First-principles data

AlN, C-Li pair (CN–LiAl), charge 0, spin 1/2, about Cs symmetry, nucleus: N with 4 Al at 1.86 to 1.88 Å, 2.79 Å from the atom with the most spin, mean of 2 alike
functional: HSE
remark: this charge is never the stable one
net p spin on the atom (in its PAW sphere): 0.018 electrons

α-Al2O3 in R-3c, No. 167, Mn replacing Al (MnAl), charge 0, spin 2, about C1 symmetry, nucleus: O with 3 Al at 1.88 to 2.01 Å and 1 Mn at 1.95 Å, 1.95 Å from the atom with the most spin
functional: HSE
net p spin on the atom (in its PAW sphere): -0.025 electrons

monoclinic HfO2, Mg-Ti pair (MgHf–TiHf), charge -1, spin 1/2, about C1 symmetry, nucleus: O with 2 Hf at 2.01 to 2.02 Å and 1 Mg at 2.09 Å, 2.7 Å from the atom with the most spin
functional: HSE
remark: this charge is never the stable one
net p spin on the atom (in its PAW sphere): 0.038 electrons

A-La2O3, Cu replacing La (CuLa), charge +1, spin 1/2, about C1 symmetry, nucleus: O with 5 La at 2.68 to 2.81 Å and 2 O at 2.92 to 2.98 Å, with the most spin
functional: HSE
remark: a lower, rearranged state exists
net p spin on the atom (in its PAW sphere): 0.694 electrons

HfZrO4 in Pc, No. 7, Sc replacing Hf (ScHf), polar orthorhombic phase, Hf and Zr in alternate (001) planes, charge 0, spin 1/2, about C1 symmetry, nucleus: O with 2 Zr at 2.11 to 2.22 Å, 1 Hf at 2.12 Å and 1 Sc at 2.32 Å, 2.77 Å from the atom with the most spin
functional: HSE
remark: a lower, rearranged state exists
net p spin on the atom (in its PAW sphere): 0.020 electrons

h-BN in P63/mmc, C on B's site next to a vacancy of B, at the measured lattice, charge -1, spin 1/2, about Cs symmetry, nucleus: N with 3 B at 1.44 to 1.50 Å, 2.47 Å from the atom with the most spin
functional: HSE
net p spin on the atom (in its PAW sphere): 0.015 electrons

beta-Ga2O3 in C2/m, No. 12, Fe-In pair (FeGa–InGa), charge +1, spin 2, on the Ga site with 6 O at a mean 2.00 Å and the Ga site with 6 O at a mean 2.00 Å, about C1 symmetry, nucleus: O with 3 Ga at 1.86 to 2.07 Å and 1 Fe at 2.10 Å, 2.1 Å from the atom with the most spin
functional: HSE
remark: the ground state is unsure
net p spin on the atom (in its PAW sphere): 0.082 electrons

MgO, Ga-N pair (GaMg–NO), charge +1, spin 1/2, about C2v symmetry, nucleus: N with 1 Ga at 1.99 Å and 5 Mg at 2.17 to 2.22 Å, part of the defect and with the most spin
functional: HSE
net p spin on the atom (in its PAW sphere): 0.509 electrons

monoclinic ZrO2 in P21/c, Nb on Zr's site, charge -1, spin 1, about C1 symmetry, nucleus: O with 3 Zr at 2.14 to 2.22 Å and 1 Nb at 2.27 Å, 2.27 Å from the atom with the most spin
functional: HSE
net p spin on the atom (in its PAW sphere): 0.004 electrons

alpha-quartz SiO2 in P3221, C on Si's site next to interstitial Li, charge 0, spin 1/2, about C1 symmetry, nucleus: O with 1 C at 1.32 Å and 1 Si at 1.61 Å, 1.32 Å from the atom with the most spin
functional: HSE
net p spin on the atom (in its PAW sphere): 0.062 electrons

anatase TiO2 in I41/amd, No. 141, Al-N pair (AlTi–NO), charge +1, spin 1/2, about Cs symmetry, nucleus: N with 1 O at 1.33 Å, 1 Al at 1.88 Å and 1 Ti at 1.95 Å, part of the defect and with the most spin
functional: HSE
net p spin on the atom (in its PAW sphere): 0.432 electrons